Calculated properties

- Ce1 Mn2 Si2 (space group I4/mmm): r²SCAN density 5.71 g/cm³
- AgFe3(CO3)4 (space group R32): r2SCAN+U density 4.10 g/cm³